DFT results

DFT (PBEsol) predicts that TiWO5 (Amm2) has an atomic volume of 12.9 Å³/atom.